Computed values

Formula  Space group  Case  Functional  Remark  Result
CoNiAl2  Cm  -  r2SCAN meta-GGA  -  resistivity at 300 K 15.4 μΩ cm
SnCl3  C2/m  at 8 GPa  r2SCAN+D3(BJ)  doubtful: the cells may differ in a second way, such as a distortion that only some of them made, so their differences needn't come from the stated change; without LO-TO splitting  highest zone-center phonon 383 cm-1
In3Al2P2As3  R3m  -0.5% biaxial strain in the (0001) plane  B3LYP  -  calculated smallest direct gap 1.230 eV; energy relative to the unstrained cell 0.554 meV/atom; mean in-plane stress, positive in tension -0.692 GPa
TaNbTe2  P-62m  -  r2SCAN meta-GGA  -  density of states within about 0.4 eV of the Fermi level 0.655 states/eV per atom; highest zone-centre vibration of the computed cell 232.6 cm⁻¹; energy of mixing from NbTe and TaTe in the P-6m2 structure -5.095 meV/atom